Relaxed structures from a DFT study of the aqueous equilibrium [Ce(C2H6O7P2)(H2O)6]⁺ ⇌ [Ce(C2H5O7P2)(H2O)6] + H⁺; ligand, in any protonation state: 1-hydroxyethane-1,1-diphosphonate

They can include metastable forms and fragments. Learned potentials proposed many of the starting structures.

A dissolved species (2 C, 1 Ce, 18 H, 13 O and 2 P atoms, charge +1, doublet), relaxed in B3LYP-D4 in a continuum of water:
36
pbc="F F F"
Ce 0.094 0.368 -1.513
O -1.59 -0.258 0.163
P -1.728 0.249 1.59
O -1.624 1.736 1.774
O -3.161 -0.186 2.178
C -0.526 -0.667 2.668
C -0.351 0.056 4.002
O -1.082 -1.969 2.919
P 1.074 -0.895 1.744
O 1.222 0.199 0.709
O 1.074 -2.317 1.25
O 2.264 -0.786 2.815
H 0.124 1.036 3.859
H 0.278 -0.548 4.672
H -1.328 0.21 4.482
O 0.868 -0.552 -3.856
O -0.101 2.203 -3.348
O 2.548 1.116 -1.796
O -2.08 -0.199 -2.783
O -0.452 2.642 -0.445
O 0.375 -2.174 -1.34
H -0.871 2.44 0.437
H 0.657 -2.369 -0.406
H 0.552 -1.448 -4.053
H -2 -0.415 -3.725
H 0.049 3.118 -3.064
H 3.193 0.692 -1.208
H -0.672 -2.592 2.292
H 1.069 -2.535 -1.912
H -3.293 -1.151 2.202
H -2.622 -0.907 -2.399
H 2.48 0.118 3.103
H 1.833 -0.602 -3.94
H 2.953 1.112 -2.678
H 0.449 2.082 -4.138
H 0.324 3.191 -0.255

A dissolved species (2 C, 1 Ce, 16 H, 12 O and 2 P atoms, charge +1, doublet), relaxed in B3LYP-D4 in a continuum of water:
33
pbc="F F F"
Ce -0.205 -1.537 0.042
O -0.243 0.126 1.713
P 0.1 1.576 2.039
O -0.732 2.25 3.077
O 1.639 1.658 2.499
C 0.069 2.516 0.437
C -1.362 2.614 -0.099
O 0.64 3.814 0.641
P 1.179 1.645 -0.756
O 0.439 0.416 -1.244
O 2.514 1.395 -0.103
O 1.425 2.662 -1.967
H -1.369 3.103 -1.085
H -1.821 1.621 -0.195
H -1.972 3.216 0.592
O -2.241 -0.97 -1.422
O -2.257 -2.632 1.179
O 0.54 -3.852 0.89
O 0.817 -2.616 -2.063
O 2.297 -1.293 0.602
H 2.238 1.497 1.73
H 0.075 4.309 1.256
H 0.643 2.827 -2.524
H -2.066 -0.45 -2.222
H -2.841 -1.681 -1.696
H -2.452 -3.563 0.983
H -3.104 -2.167 1.089
H 1.375 -4.21 0.548
H -0.095 -4.584 0.842
H 0.923 -2.02 -2.821
H 0.402 -3.417 -2.419
H 2.885 -1.878 0.1
H 2.557 -0.373 0.356

A dissolved species (2 C, 1 Ce, 18 H, 13 O and 2 P atoms, charge +1, doublet), relaxed in B3LYP-D4 in a continuum of water:
36
pbc="F F F"
Ce 0.06 0.352 -1.497
O -1.629 -0.183 0.18
P -1.718 0.317 1.615
O -1.527 1.793 1.812
O -3.166 -0.043 2.216
C -0.556 -0.676 2.666
C -0.334 0.014 4.012
O -1.179 -1.951 2.9
P 1.026 -0.975 1.73
O 1.215 0.109 0.689
O 0.958 -2.395 1.239
O 2.228 -0.914 2.79
H 0.188 0.972 3.881
H 0.269 -0.632 4.664
H -1.299 0.208 4.503
O 1.172 -0.57 -3.694
O -0.205 2.153 -3.375
O 2.432 1.399 -1.719
O -1.983 -0.323 -2.928
O -0.377 2.657 -0.437
O 0.2 -2.215 -1.334
H -0.779 2.475 0.457
H 0.855 -2.608 -1.93
H 2.122 -0.756 -3.625
H -2.345 -1.21 -2.774
H -0.061 3.066 -3.081
H 3.096 0.995 -1.137
H -0.794 -2.588 2.269
H 0.503 -2.429 -0.411
H -3.36 -0.997 2.215
H -1.903 -0.239 -3.891
H 2.481 -0.019 3.077
H 0.78 -1.383 -4.052
H 2.829 1.395 -2.605
H 0.365 2.039 -4.152
H 0.435 3.16 -0.271

A dissolved species (2 C, 1 Ce, 20 H, 14 O and 2 P atoms, charge +1, doublet), relaxed in B3LYP-D4 in a continuum of water:
39
pbc="F F F"
Ce 1.537 -0.843 0.434
O -4.388 -0.122 -1.407
P -3.241 -0.011 -0.271
O -2.232 -1.115 -0.496
O -3.957 0.055 1.039
C -2.454 1.643 -0.585
C -2.142 1.847 -2.069
O -3.397 2.653 -0.192
P -0.914 1.865 0.424
O 0.21 1.055 -0.191
O -0.564 3.432 0.267
O -1.185 1.644 1.884
H -3.075 1.833 -2.649
H -1.652 2.818 -2.235
H -1.481 1.054 -2.441
O 0.155 -1.417 -1.665
O 0.954 0.203 2.732
O 3.362 -1.703 2.057
O -0.548 -1.962 1.365
O 3.364 -1.063 -1.381
O 1.887 -3.391 -0.057
O 3.178 1.148 0.737
H 4.037 1.092 0.291
H 2.743 -3.764 0.209
H 1.634 0.807 3.068
H 0.218 -2.345 -1.938
H 3.576 -0.251 -1.868
H 4.024 -2.307 1.683
H -0.8 -1.663 2.252
H -3.768 2.413 0.673
H -4.059 -0.381 -2.285
H -0.202 3.684 -0.599
H 3.872 -1.017 2.516
H 3.207 -1.737 -2.061
H 1.222 -3.961 0.36
H 0.155 0.769 2.56
H 2.795 1.993 0.452
H -1.284 -1.671 0.757
H -0.784 -1.285 -1.371

A dissolved species (2 C, 1 Ce, 18 H, 13 O and 2 P atoms, charge +1, doublet), relaxed in B3LYP-D4 in a continuum of water:
36
pbc="F F F"
Ce 0.557 0.455 1.383
O 0.546 1.048 -1.231
P -0.648 0.777 -2.314
O -1.868 1.416 -1.691
O -0.191 1.203 -3.667
C -0.872 -1.067 -2.245
C -1.606 -1.546 -3.499
O 0.451 -1.637 -2.183
P -1.793 -1.566 -0.711
O -1.024 -1.028 0.488
O -3.185 -0.773 -0.831
O -2.073 -3.032 -0.709
H -1.744 -2.637 -3.46
H -2.596 -1.076 -3.581
H -1.022 -1.293 -4.395
O 2.876 0.341 2.546
O 1.955 -1.261 0.1
O 0.247 -1.345 3.197
O -0.038 1.672 3.602
O -1.345 2.107 0.89
O 1.861 2.668 0.933
H 1.438 0.902 -1.589
H 0.4 -2.581 -2.408
H -2.995 0.172 -1.067
H 3.048 1.02 3.218
H 3.077 -0.503 2.979
H 1.473 -1.43 -0.747
H 2.856 -1.005 -0.149
H 0.909 -1.425 3.903
H 0.114 -2.245 2.861
H 0.513 1.463 4.373
H -0.057 2.642 3.555
H -1.641 1.928 -0.04
H -2.131 1.99 1.446
H 1.68 3.035 0.053
H 2.828 2.609 0.99

A dissolved species (2 C, 1 Ce, 22 H, 15 O and 2 P atoms, charge +1, doublet), relaxed in B3LYP-D4 in a continuum of water:
42
pbc="F F F"
Ce 1.52 -0.618 0.191
O -4.602 -0.49 -1.236
P -3.436 -0.321 -0.126
O -2.326 -1.299 -0.439
O -4.112 -0.4 1.205
C -2.84 1.425 -0.356
C -2.63 1.76 -1.834
O -3.863 2.296 0.151
P -1.271 1.752 0.583
O -0.095 1.194 -0.192
O -1.166 3.36 0.612
O -1.372 1.317 2.02
H -1.925 1.058 -2.297
H -3.59 1.7 -2.366
H -2.236 2.781 -1.952
O -0.026 -1.258 -1.79
O 1.373 0.811 2.416
O 2.853 -1.81 2.128
O 2.123 0.888 -1.886
O -0.522 -1.426 1.562
O 3.477 -1.748 -1.13
O 1.203 -3.237 0.077
O 3.725 0.686 0.753
H 3.548 1.537 1.184
H 2.019 -3.705 -0.163
H 0.427 1.067 2.509
H 0.125 -2.181 -2.044
H 1.386 1.521 -1.853
H 4.256 -1.964 -0.593
H 3.693 -1.348 2.284
H -0.846 -0.625 2.019
H -4.176 1.945 1.002
H -4.276 -0.68 -2.132
H -0.948 3.769 -0.243
H 3.098 -2.729 1.94
H 3.813 -1.196 -1.853
H 0.918 -3.636 0.915
H 1.582 0.292 3.207
H 2.923 1.426 -1.776
H 4.342 0.885 0.031
H -1.209 -1.555 0.859
H -0.936 -1.246 -1.387

A dissolved species (2 C, 1 Ce, 22 H, 15 O and 2 P atoms, charge +1, doublet), relaxed in B3LYP-D4 in a continuum of water:
42
pbc="F F F"
Ce 1.532 -0.594 0.206
O -4.597 -0.695 -1.215
P -3.438 -0.453 -0.111
O -2.297 -1.404 -0.39
O -4.114 -0.508 1.222
C -2.897 1.303 -0.398
C -2.704 1.599 -1.887
O -3.94 2.161 0.089
P -1.332 1.697 0.521
O -0.152 1.137 -0.245
O -1.26 3.307 0.498
O -1.415 1.309 1.973
H -3.666 1.502 -2.41
H -2.332 2.624 -2.038
H -1.986 0.899 -2.334
O 0.011 -1.362 -1.723
O 1.329 0.879 2.451
O 2.664 -1.667 2.33
O 2.078 1.018 -1.823
O -0.477 -1.413 1.611
O 3.37 -1.588 -1.36
O 1.423 -3.228 0.176
O 3.718 0.757 0.703
H 4.071 0.6 1.593
H 1.872 -3.653 -0.573
H 1.838 1.702 2.385
H 0.172 -2.273 -2.011
H 1.326 1.621 -1.692
H 3.971 -2.237 -0.961
H 2.598 -0.975 3.009
H -0.836 -0.615 2.049
H -4.241 1.826 0.95
H -4.266 -0.895 -2.106
H -1.058 3.696 -0.37
H 3.612 -1.859 2.251
H 3.945 -0.937 -1.792
H 1.842 -3.6 0.968
H 0.385 1.16 2.475
H 2.87 1.566 -1.711
H 4.449 0.545 0.101
H -1.162 -1.588 0.916
H -0.904 -1.364 -1.331

A dissolved species (2 C, 1 Ce, 20 H, 14 O and 2 P atoms, charge +1, doublet), relaxed in B3LYP-D4 in a continuum of water:
39
pbc="F F F"
Ce -1.041 0.24 0.644
O 1.193 -0.574 1.091
P 2.572 -0.529 0.455
O 2.999 1.012 0.293
O 3.682 -1.237 1.16
C 2.454 -1.181 -1.283
C 2.275 -2.701 -1.223
O 3.7 -0.925 -1.952
P 1.083 -0.48 -2.322
O -0.202 -0.458 -1.523
O 1.451 1.094 -2.497
O 1.073 -1.155 -3.653
H 2.276 -3.121 -2.238
H 3.096 -3.155 -0.652
H 1.323 -2.962 -0.738
O -2.331 2.186 -0.603
O -2.934 -0.732 -0.956
O -0.985 2.271 2.301
O -1.359 -2.336 0.87
O -3.359 0.336 1.881
O 0.609 2.219 -0.16
O -0.723 -0.617 3.139
H 0.374 3.143 0.015
H -1.202 3.129 1.904
H -3.628 -0.104 -1.21
H -2.053 3.081 -0.353
H -2.205 -2.64 0.505
H 0.245 -0.682 3.203
H -3.771 1.215 1.88
H 3.901 0.025 -1.914
H -3.294 2.179 -0.484
H 2.211 1.604 0.193
H 2.171 1.286 -3.121
H -1.365 -2.605 1.802
H -0.99 -0.025 3.858
H -2.409 -0.871 -1.762
H 0.776 2.141 -1.123
H -4.033 -0.256 1.51
H -1.581 2.184 3.061

A dissolved species (2 C, 1 Ce, 16 H, 12 O and 2 P atoms, charge +1, doublet), relaxed in B3LYP-D4 in a continuum of water:
33
pbc="F F F"
Ce 0.85 0.985 -0.25
O 1.339 -0.577 1.547
P 0.582 -1.862 1.847
O -0.139 -1.697 3.28
O 1.319 -3.154 1.869
C -0.809 -1.902 0.623
C -1.941 -2.836 1.027
O -1.236 -0.514 0.598
P -0.161 -2.249 -1.083
O 0.927 -1.202 -1.3
O 0.153 -3.686 -1.302
O -1.398 -1.833 -2.028
H -2.365 -2.527 1.993
H -1.573 -3.867 1.117
H -2.74 -2.818 0.27
O -1.161 0.971 -2.01
O 3.186 1.698 0.507
O 2.098 1.368 -2.484
O -0.263 2.096 1.797
O 0.619 3.507 -0.836
H 0.736 4.129 -0.1
H 1.999 0.662 -3.143
H -0.752 2.918 1.628
H 3.539 2.544 0.188
H -0.93 1.376 -2.862
H -0.513 -0.813 3.438
H 1.903 2.193 -2.957
H -1.444 -0.854 -2.153
H -2.078 -0.431 0.118
H -1.969 1.426 -1.721
H 3.342 1.694 1.466
H -0.209 3.772 -1.266
H -0.911 1.484 2.183

A dissolved species (2 C, 1 Ce, 14 H, 11 O and 2 P atoms, charge +1, doublet), relaxed in B3LYP-D4 in a continuum of water:
30
pbc="F F F"
Ce 1.401 1.03 0.032
O -0.88 0.677 -0.626
P -1.6 -0.653 -0.727
O -0.935 -1.694 -1.593
O -3.077 -0.306 -1.229
C -1.781 -1.333 0.98
C -2.271 -0.267 1.962
O -2.716 -2.413 0.866
P -0.13 -1.997 1.513
O 0.881 -0.866 1.32
O 0.179 -3.157 0.445
O -0.199 -2.612 2.869
H -1.529 0.534 2.084
H -3.214 0.175 1.606
H -2.45 -0.728 2.945
O 1.2 2.569 -2.004
O 1.299 3.298 1.166
O 3.87 1.243 -0.588
O 1.675 -0.746 -1.797
H 0.792 -1.178 -1.895
H 1.715 3.436 2.033
H 4.184 0.808 -1.397
H 1.998 2.702 -2.54
H -2.902 -2.76 1.754
H -3.624 -1.078 -1.455
H -0.055 -2.855 -0.468
H 1.499 4.093 0.646
H 4.275 2.126 -0.593
H 0.495 2.353 -2.636
H 1.9 -0.399 -2.675

A dissolved species (2 C, 1 Ce, 22 H, 15 O and 2 P atoms, charge +1, doublet), relaxed in B3LYP-D4 in a continuum of water:
42
pbc="F F F"
Ce -0.967 1.374 0.338
O -0.735 -0.79 -0.801
P -0.273 -2.157 -0.349
O -1.17 -3.197 -1.189
O -0.398 -2.431 1.127
C 1.468 -2.455 -0.958
C 2.129 -3.548 -0.119
O 1.427 -2.926 -2.315
P 2.473 -0.89 -0.99
O 2.534 -0.229 0.363
O 3.978 -1.414 -1.262
O 2.011 -0.073 -2.167
H 3.099 -3.818 -0.558
H 1.495 -4.448 -0.094
H 2.288 -3.206 0.912
O 1.487 2.296 0.428
O -3.191 2.519 1.181
O -2.875 1.196 -1.435
O 0.064 1.753 -2.013
O -1.002 3.964 -0.117
O -0.659 2.48 2.716
O 0.483 -0.007 2.088
O -2.471 -0.39 1.579
H -1.048 -4.128 -0.937
H 1.144 -2.201 -2.896
H 4.122 -1.749 -2.164
H 2.027 1.469 0.37
H 1.697 2.678 1.294
H -3.03 2.854 2.078
H -3.918 1.884 1.277
H -3.785 1.283 -1.109
H -2.837 0.321 -1.855
H -0.579 1.536 -2.705
H 0.789 1.074 -2.104
H -1.884 4.323 -0.302
H -0.451 4.24 -0.866
H -0.004 1.877 3.106
H -0.254 3.361 2.742
H 0.127 -0.921 2.026
H 1.328 -0.086 1.582
H -1.969 -1.231 1.596
H -2.668 -0.185 2.506

A dissolved species (2 C, 1 Ce, 18 H, 13 O and 2 P atoms, charge +1, doublet), relaxed in B3LYP-D4 in a continuum of water:
36
pbc="F F F"
Ce 0.139 0.184 -1.567
O -1.574 -0.263 0.11
P -1.628 0.371 1.493
O -1.327 1.839 1.564
O -3.099 0.173 2.114
C -0.54 -0.621 2.623
C -0.276 0.147 3.917
O -1.245 -1.831 2.946
P 1.018 -1.089 1.714
O 1.294 -0.072 0.628
O 0.848 -2.52 1.285
O 2.214 -1.07 2.784
H 0.307 1.058 3.722
H 0.283 -0.488 4.619
H -1.227 0.438 4.386
O 0.882 1.778 -3.473
O -2.005 1.515 -2.275
O 2.532 -0.511 -2.285
O -0.842 -0.915 -3.69
O 0.267 2.543 -0.502
O 0.248 -2.385 -1.343
H -0.292 2.427 0.313
H 1.173 2.658 -3.184
H 0.929 -2.81 -1.886
H -0.98 -0.325 -4.448
H -2.485 1.842 -1.497
H 2.994 -1.062 -1.634
H -0.942 -2.526 2.333
H 0.493 -2.576 -0.4
H -3.371 -0.759 2.183
H -0.37 -1.685 -4.045
H 2.532 -0.184 3.03
H 3.143 0.217 -2.483
H -1.829 2.302 -2.814
H 1.157 2.743 -0.174
H 1.582 1.458 -4.064

A dissolved species (2 C, 1 Ce, 20 H, 14 O and 2 P atoms, charge +1, doublet), relaxed in B3LYP-D4 in a continuum of water:
39
pbc="F F F"
Ce -1.59 0.421 -0.706
O 0.476 -0.722 -0.216
P 1.007 -1.673 0.836
O 1.526 -3.015 0.108
O 0.054 -2.129 1.903
C 2.494 -0.925 1.635
C 3.721 -0.983 0.726
O 2.796 -1.701 2.808
P 2.171 0.83 2.181
O 3.313 1.268 3.042
O 2.174 1.703 0.801
O 0.769 0.938 2.719
H 4.573 -0.479 1.206
H 3.521 -0.493 -0.237
H 3.997 -2.03 0.537
O 0.268 2.155 -1.164
O -2.8 2.663 -1.246
O -2.325 -1.093 1.243
O -1.52 0.616 -3.283
O -1.847 -1.989 -1.716
O -1.319 1.776 1.388
O -4.14 0.013 -0.984
H -3.421 2.651 -1.992
H 0.71 2.037 -2.018
H -4.389 -0.912 -1.141
H -1.026 -2.494 -1.601
H -2.919 -1.807 0.965
H -1.209 2.728 1.242
H -0.868 0.057 -3.734
H 1.98 -1.831 3.32
H 3.063 1.957 0.503
H 2.018 -2.866 -0.717
H -2.187 3.39 -1.439
H -4.6 0.523 -1.669
H -0.51 1.481 1.907
H -1.379 1.51 -3.635
H 0.966 2.012 -0.484
H -2.049 -2.043 -2.663
H -1.501 -1.544 1.574

A dissolved species (2 C, 1 Ce, 16 H, 12 O and 2 P atoms, charge +1, doublet), relaxed in B3LYP-D4 in a continuum of water:
33
pbc="F F F"
Ce -1 -1.117 0.299
O 1.247 -0.613 0.822
P 2.283 0.508 0.819
O 1.994 1.491 2.058
O 3.716 0.099 0.869
C 1.945 1.57 -0.668
C 2.231 0.798 -1.96
O 2.739 2.759 -0.583
P 0.187 2.126 -0.593
O -0.681 0.937 -0.957
O 0.027 3.285 -1.682
O -0.079 2.744 0.755
H 3.303 0.557 -2.014
H 1.966 1.41 -2.835
H 1.66 -0.14 -1.999
O -1.073 -2.154 2.663
O -1.67 0.794 1.901
O -3.544 -1.324 0.472
O -0.653 -3.655 0.037
O -1.255 -1.734 -2.182
H -0.477 -1.747 3.313
H -1.761 -2.52 -2.44
H -4.01 -1.771 -0.253
H -0.981 -4.114 -0.753
H -1.433 0.623 2.825
H 3.678 2.51 -0.6
H 1.188 2.04 1.89
H 0.053 2.987 -2.608
H -1.941 -2.185 3.097
H -1.158 1.596 1.635
H -0.894 -4.22 0.789
H -4.055 -0.518 0.652
H -1.552 -1.022 -2.77

A dissolved species (2 C, 1 Ce, 20 H, 14 O and 2 P atoms, charge +1, doublet), relaxed in B3LYP-D4 in a continuum of water:
39
pbc="F F F"
Ce -0.481 -1.393 0.366
O 0.304 0.716 1.351
P 1.394 1.712 1.018
O 1.825 2.663 2.082
O 2.644 0.784 0.552
C 0.922 2.64 -0.531
C 0.437 4.049 -0.182
O 2.115 2.695 -1.331
P -0.391 1.728 -1.477
O -0.076 0.245 -1.497
O -1.76 2.115 -0.996
O -0.251 2.313 -2.973
H 0.118 4.576 -1.095
H -0.413 4.017 0.513
H 1.254 4.615 0.286
O 0.121 -3.948 -0.142
O -2.733 -0.126 0.101
O -1.526 -0.897 2.747
O 1.088 -2.344 2.231
O 1.988 -1.659 -0.497
O -2.452 -3.046 0.913
O -1.354 -2.165 -2.022
H -2.429 -3.891 0.438
H 1.977 -2.533 1.892
H 1.085 -4.047 -0.183
H 2.013 -1.67 -1.466
H -3.103 0.054 0.979
H -1.197 -1.31 -2.462
H -1.375 -1.573 3.425
H 2.007 3.391 -1.999
H 2.373 -0.792 -0.238
H -0.181 -4.111 -1.051
H 0.526 1.99 -3.461
H -3.331 -2.676 0.735
H -1.008 -0.126 3.032
H -2.497 0.762 -0.281
H -2.311 -2.312 -2.078
H 1.223 -1.721 2.963
H 3.455 1.275 0.336

A dissolved species (2 C, 1 Ce, 18 H, 13 O and 2 P atoms, charge +1, doublet), relaxed in B3LYP-D4 in a continuum of water:
36
pbc="F F F"
Ce -0.709 0.31 0.914
O -1.041 0.546 -1.503
P 0.083 0.646 -2.527
O -0.27 -0.222 -3.826
O 0.484 2.025 -2.938
C 1.487 -0.257 -1.716
C 2.775 -0.229 -2.525
O 1.648 0.376 -0.424
P 0.903 -1.97 -1.313
O 0.091 -1.846 -0.04
O 2.216 -2.849 -1.014
O 0.26 -2.551 -2.535
H 2.642 -0.761 -3.478
H 3.59 -0.708 -1.965
H 3.059 0.812 -2.747
O -2.951 1.612 1.068
O -1.706 -0.826 3.063
O -0.641 1.941 2.983
O -2.724 -1.228 0.201
O -0.005 2.774 0.269
O 1.279 -0.417 2.426
H -3.76 1.111 0.88
H 1.031 -0.678 3.327
H -3.209 -1.596 0.956
H -2.67 -0.74 3.148
H -0.662 3.448 0.505
H -2.274 -1.988 -0.203
H 0.162 2.48 3.068
H 2.05 1.255 -0.532
H -1.534 -1.779 3.123
H 2.62 -2.679 -0.145
H -3.109 2.053 1.918
H -0.252 -1.188 -3.593
H 1.739 -1.186 2.053
H 0.106 2.854 -0.695
H -0.709 1.451 3.817

A dissolved species (2 C, 1 Ce, 16 H, 12 O and 2 P atoms, charge +1, doublet), relaxed in B3LYP-D4 in a continuum of water:
33
pbc="F F F"
Ce 0.907 -1.04 0.181
O -1.434 -0.968 -0.519
P -2.295 0.278 -0.416
O -3.458 0.459 -1.325
O -2.756 0.26 1.144
C -1.106 1.7 -0.45
C -1.799 3.044 -0.272
O -0.162 1.43 0.62
P 0.007 1.654 -1.94
O 0.924 0.464 -1.712
O -0.938 1.224 -3.169
O 0.626 2.99 -2.173
H -2.433 3.265 -1.143
H -1.052 3.844 -0.169
H -2.436 3.035 0.626
O 2.111 -2.74 1.724
O 0.441 -3.284 -1.005
O -0.499 -1.121 2.368
O 2.567 0.428 1.461
O 3.13 -1.627 -1.023
H 3 0.052 2.244
H 2.922 -3.137 1.367
H -1.33 -0.628 2.22
H -3.433 0.917 1.381
H -0.5 -3.502 -1.096
H 3.135 -2.487 -1.473
H 3.356 -0.981 -1.712
H -1.442 1.958 -3.558
H 1.585 -3.485 2.057
H -0.612 1.512 1.478
H -0.098 -0.731 3.161
H 2.218 1.289 1.741
H 0.853 -4.074 -0.62

A dissolved species (2 C, 1 Ce, 14 H, 11 O and 2 P atoms, charge +1, doublet), relaxed in B3LYP-D4 in a continuum of water:
30
pbc="F F F"
Ce -1.492 0.164 0.534
O -0.281 -1.873 0.657
P 1.212 -2.087 0.391
O 2.056 -2.43 1.569
O 1.416 -3.197 -0.739
C 1.73 -0.495 -0.423
C 3.242 -0.366 -0.554
O 1.178 0.492 0.48
P 0.841 -0.326 -2.05
O -0.56 0.142 -1.695
O 1.587 0.832 -2.874
O 0.991 -1.594 -2.834
H 3.631 -1.119 -1.254
H 3.722 -0.513 0.424
H 3.506 0.631 -0.937
O -1.247 2.681 0.272
O -3.418 -0.694 -0.888
O -0.683 0.774 2.892
O -3.58 0.157 2.053
H -0.824 3.151 1.009
H -4.397 0.57 1.729
H -4.338 -0.479 -0.666
H 0.279 0.902 2.941
H 1.501 1.38 0.254
H 1.205 -2.836 -1.645
H 1.389 1.735 -2.571
H -0.775 2.975 -0.525
H -3.346 -0.596 -1.851
H -3.473 0.474 2.965
H -1.071 1.545 3.337

A dissolved species (2 C, 1 Ce, 16 H, 12 O and 2 P atoms, charge +1, doublet), relaxed in B3LYP-D4 in a continuum of water:
33
pbc="F F F"
Ce -0.195 -1.546 0.04
O -0.238 0.117 1.712
P 0.096 1.57 2.038
O -0.744 2.24 3.072
O 1.632 1.66 2.503
C 0.066 2.508 0.436
C -1.364 2.601 -0.105
O 0.632 3.808 0.64
P 1.183 1.64 -0.753
O 0.448 0.41 -1.244
O 2.516 1.392 -0.095
O 1.433 2.657 -1.962
H -1.37 3.088 -1.092
H -1.819 1.606 -0.2
H -1.977 3.202 0.583
O -2.223 -0.982 -1.434
O -2.243 -2.609 1.216
O 0.543 -3.882 0.838
O 0.826 -2.616 -2.068
O 2.304 -1.297 0.606
H 2.235 1.497 1.737
H 0.064 4.301 1.255
H 0.651 2.83 -2.517
H -2.039 -0.484 -2.247
H -2.837 -1.688 -1.692
H -2.606 -3.433 0.853
H -3.01 -2.029 1.349
H 1.344 -4.267 0.447
H -0.107 -4.602 0.86
H 0.925 -2.019 -2.828
H 0.412 -3.419 -2.423
H 2.897 -1.879 0.107
H 2.563 -0.376 0.363

A dissolved species (2 C, 1 Ce, 16 H, 12 O and 2 P atoms, charge +1, doublet), relaxed in B3LYP-D4 in a continuum of water:
33
pbc="F F F"
Ce -0.193 -1.539 0.039
O -0.241 0.124 1.711
P 0.09 1.577 2.04
O -0.752 2.243 3.075
O 1.626 1.67 2.505
C 0.059 2.518 0.438
C -1.372 2.61 -0.101
O 0.624 3.817 0.643
P 1.175 1.652 -0.752
O 0.441 0.421 -1.245
O 2.508 1.405 -0.094
O 1.422 2.67 -1.961
H -1.378 3.097 -1.088
H -1.827 1.615 -0.196
H -1.985 3.211 0.587
O -2.23 -0.97 -1.422
O -2.241 -2.63 1.183
O 0.552 -3.857 0.877
O 0.833 -2.613 -2.065
O 2.307 -1.284 0.6
H 2.229 1.509 1.738
H 0.052 4.312 1.253
H 0.646 2.826 -2.527
H -2.049 -0.462 -2.228
H -2.837 -1.679 -1.689
H -2.418 -3.571 1.02
H -3.095 -2.183 1.066
H 1.342 -4.252 0.475
H -0.107 -4.568 0.911
H 0.934 -2.024 -2.829
H 0.43 -3.424 -2.414
H 2.898 -1.861 0.093
H 2.56 -0.36 0.36

A dissolved species with 12 outer waters (2 C, 1 Ce, 42 H, 25 O and 2 P atoms, charge +1, doublet), relaxed in B3LYP-D4 in a continuum of water:
72
pbc="F F F"
Ce -0.178 0.227 -0.806
O 0.253 0.825 -3.113
P 1.635 0.838 -3.76
O 1.62 0.004 -5.127
O 2.221 2.189 -4.037
C 2.679 -0.162 -2.595
C 4.165 -0.088 -2.921
O 2.379 0.34 -1.283
P 2.042 -1.905 -2.554
O 0.792 -1.85 -1.68
O 3.145 -2.78 -1.821
O 1.879 -2.399 -3.962
H 4.366 -0.542 -3.902
H 4.75 -0.623 -2.16
H 4.497 0.96 -2.952
O -2.296 1.631 -1.503
O -1.509 0.348 1.381
O -0.279 2.665 2.245
O -2.149 -1.433 -1.151
O 0.081 2.81 -0.45
O 1.364 -0.316 1.287
H -2.726 1.129 -2.239
H 0.87 -0.625 2.062
H -2.851 -1.24 -0.509
H -2.467 0.577 1.395
H -0.038 2.934 0.528
H -2.054 -2.425 -1.15
H 0.675 2.539 2.439
H 2.96 1.116 -1.009
H -1.402 -0.51 1.861
H 3.126 -2.712 -0.82
H -2.962 1.691 -0.802
H 1.618 -0.975 -4.935
H 2.01 -1.039 1.1
H -0.739 3.143 -0.851
H -0.622 1.762 2.045
O 2.474 2.063 2.103
H 3.061 1.944 2.865
H 2.175 1.155 1.854
O -1.859 -4.114 -1.126
H -1.118 -4.129 -0.477
H -2.595 -4.569 -0.689
O -1.106 -2.098 2.535
H -2.02 -2.145 2.925
H -0.511 -2.107 3.301
O 0.294 -3.487 0.498
H 0.443 -2.865 -0.253
H -0.221 -2.985 1.167
O 2.17 3.978 -1.935
H 1.4 3.668 -1.412
H 2.182 3.377 -2.719
O -3.122 -0.133 -3.412
H -4.067 -0.299 -3.55
H -2.842 -0.784 -2.73
O 3.768 2.378 -0.378
H 3.376 2.399 0.524
H 3.293 3.078 -0.89
O -2.927 0.362 5.134
H -2.83 1.205 4.624
H -2.065 0.221 5.554
O -3.557 -1.865 3.659
H -3.377 -1.035 4.169
H -4.234 -1.624 3.009
O 2.864 -2.579 0.805
H 3.52 -2.934 1.425
H 2.044 -3.12 0.912
O -2.817 2.669 3.625
H -3.303 2.279 2.868
H -1.91 2.808 3.286
O -4.114 1.158 1.6
H -4.627 1.522 0.861
H -4.698 0.502 2.014

A dissolved species with 12 outer waters (2 C, 1 Ce, 42 H, 25 O and 2 P atoms, charge +1, doublet), relaxed in B3LYP-D4 in a continuum of water:
72
pbc="F F F"
Ce -0.738 0.122 0.445
O -0.812 0.268 -2.069
P 0.381 0.525 -2.974
O 0.37 -0.463 -4.23
O 0.532 1.931 -3.49
C 1.836 0.023 -1.942
C 3.177 0.299 -2.614
O 1.682 0.738 -0.702
P 1.639 -1.755 -1.478
O 0.607 -1.787 -0.368
O 3.027 -2.264 -0.911
O 1.301 -2.527 -2.734
H 3.297 -0.329 -3.509
H 3.998 0.079 -1.917
H 3.244 1.352 -2.92
O -3.3 0.738 0.581
O -1.417 -1.509 2.404
O -1.009 1.701 2.637
O -2.318 -1.679 -0.576
O -0.921 2.602 -0.067
O 1.336 -0.085 2.096
H -3.478 1.025 -0.35
H 1.013 -0.156 3.019
H -2.918 -2.15 0.023
H -2.384 -1.686 2.297
H -0.322 3.177 0.454
H -1.968 -2.338 -1.224
H -0.375 2.45 2.534
H 1.843 1.705 -0.859
H -0.941 -2.353 2.223
H 3.06 -2.303 0.093
H -3.48 1.518 1.16
H 0.594 -1.384 -3.937
H 1.915 -0.87 1.959
H -1.065 3.018 -0.95
H -0.739 1.211 3.443
O 0.704 3.708 1.847
H 0.804 4.584 2.245
H 1.592 3.266 1.895
O -3.318 1.386 -2.104
H -2.461 0.906 -2.192
H -3.046 2.311 -2.242
O 2.156 -5.146 -3.013
H 1.871 -4.21 -2.898
H 2.759 -5.306 -2.272
O -0.187 -0.213 4.421
H -0.756 -0.838 3.913
H -0.215 -0.482 5.351
O 2.849 -2.379 1.723
H 2.103 -3.003 1.88
H 3.572 -2.648 2.311
O -3.495 2.776 2.388
H -4.078 2.567 3.132
H -2.601 2.446 2.652
O -4.055 -1.626 1.738
H -3.988 -0.726 1.338
H -4.81 -1.601 2.344
O 2.921 2.168 1.921
H 3.43 2.233 2.743
H 2.408 1.326 2.001
O -1.359 -3.36 -2.519
H -1.373 -4.304 -2.302
H -0.406 -3.137 -2.625
O -1.438 3.576 -2.566
H -0.734 3.045 -3.015
H -1.233 4.503 -2.757
O 1.998 3.324 -1.49
H 1.413 3.909 -0.985
H 1.48 3.073 -2.285
O 0.339 -3.516 1.652
H 0.392 -3.028 0.791
H 0.097 -4.428 1.432
